Calculated properties

With r2SCAN, we obtain for Na<sub>2</sub>HgPb (F-43m, #216) an absorptive part of the interband relative permittivity at 0.5 eV of 24, an absorptive part of the interband relative permittivity at 0.75 eV of 24, an absorptive part of the interband relative permittivity at 1 eV of 21, an absorptive part of the interband relative permittivity at 1.25 eV of 18, an absorptive part of the interband relative permittivity at 1.5 eV of 18 and an absorptive part of the interband relative permittivity at 2 eV of 36.
Calculations on YAgSb<sub>2</sub> (P4/nmm, #129) with r2SCAN yield an absorptive part of the interband relative permittivity at 3 eV of 16 and an absorptive part of the interband relative permittivity at 5 eV of 7.9.